| formula | case | method | remark | result |
|---|---|---|---|---|
| diamond cubic Si | Zn_Si-Cr_i complex, charge -1, spin 5/2, about C3v symmetry, nucleus: Cr with 1 Zn at 2.48 Å and 9 Si at 2.51 to 2.78 Å, part of the defect and with the most spin | DD-PBE0 on HSE06 geometries | transition-metal guests' couplings missed their lab check; the orbital term is left out, and may be large | Fermi contact hyperfine coupling of ⁵³Cr 13.1 MHz; ⁵³Cr dipolar hyperfine coupling A_dip (A∥ = A_iso + 2A_dip) 0.22 MHz |
| a single Au adatom on Co(0001) under 1.5% of biaxial tension | - | transition-state theory on RPBE | not checked against measurements; only a scale, as the barrier is under 3 kT | hopping rate per path in the easiest direction at 100 °C 8.3e+10 s⁻¹; hopping rate per path in the easiest direction at 250 °C 1.7e+11 s⁻¹; hopping rate per path in the easiest direction at 400 °C 2.5e+11 s⁻¹ |